DFT results

formula & theory & remark & segregation energy referenced to the identical defect in bulk NiAl (negative values favor segregation) [eV] \\
\hline
grain-boundary diffusion of interstitial B along the Σ3 (111)[1-10] STGB of CsCl-type NiAl & DFT (r2SCAN) & not checked against measurements & -1.49 \\